Calculated properties

Task: estimate the r²SCAN on HSE06 geometries result for the (Y_Zr–H_i) defect complex in monoclinic zirconium dioxide (charge -1, spin 1/2, about C1 symmetry, nucleus: Zr with 7 O at 2.03 to 2.29 Å, 3.32 Å from the atom with the most spin) (remark: not checked against measurements; this charge is never the stable one).
Answer: ⁹¹Zr quadrupole coupling constant CQ -22.0 MHz